DFT results

amorphous form of InGaZnO4, Ga atom (bonded to 4 O; 3.66 Å from the defect) at an O vacancy (charge 0; the missing O was bonded to 1 Ga and 2 Zn; nearest metals Zn at 1.8 Å, Zn at 2.4 Å, Ga at 3.5 Å, Zn at 3.6 Å and Zn at 3.6 Å) | r2SCAN meta-GGA (remark: such values missed their lab check; a learned potential made the glass; it may ionize in a larger cell; includes a lasting rearrangement of the glass) | ⁷¹Ga quadrupolar coupling constant C_Q -7.3 MHz | asymmetry parameter η of the electric field gradient tensor 0.82
monoclinic HfO2 of space group P21/c doped with Y (6.25% of cation sites) and Si (3.12% of cation sites), compensated by vacancies on 1.56% of O sites, stress-free, one quasi-random Hf29Y2SiO63 cell | HSE06 hybrid DFT (remark: not checked against measurements) | smallest of the three pseudocubic lattice parameters 5.151 Å | second-longest pseudocubic lattice parameter 5.172 Å | longest edge of the pseudocubic cell 5.334 Å